Calculated properties

When a Zn atom (with a share of the trapped electrons; neighbours O at 1.95, 2.02 and 2.03 Å; nearest metal Ga at 2.53 Å; 1.72 Å from the defect) at an O vacancy (charge 0; the missing O was bonded to 1 Ga and 3 Zn; nearest metals Ga at 1.6 Å, Zn at 1.7 Å, Zn at 1.9 Å, Zn at 2.4 Å and Zn at 3.4 Å) in amorphous phase of In-Ga-Zn-O with 2:1:3 cation stoichiometry is calculated with LAK on r2SCAN geometries (remark: such values missed their lab check; a learned potential made the glass; the sign means little, as η is near 1), the quadrupole coupling C_Q of ⁶⁷Zn is 9.0 MHz and the field-gradient asymmetry η is 0.99.